## extra Ti atom in organosilicate glass (SiCOH) with CH₂ as a quarter of its bridges, charge 0, mean over cells' lowest sites
DFT (r2SCAN) results
remark: this method missed its lab check; the glass is a bond-switching model
nearest-neighbor distance of Ti: 1.82 Å